Calculated properties

Formula & Case & Theory & Remark & non-dissociative adsorption energy (negative if bound) [eV] \\
\hline
bare Cu(111) & hydridodimethylaluminium adsorbed on a full inhibitor layer of butanethiol (bound by BuSH → C4H9S* + ½ H2; 6.1 per nm²), less one molecule per cell,, 1.48 nm² cell & rev-vdW-DF2//r2SCAN+rVV10 & not checked against measurements & -1.29 \\